GdPt2Si2 (space group I4/mmm, tetragonal) was studied in r2SCAN meta-GGA, where its E_form equals -1.08 eV per atom. La6Pt3Cd2As7 (space group R3m) (no spin) was studied in r2SCAN meta-GGA, where its E_form equals -1.37 eV per atom.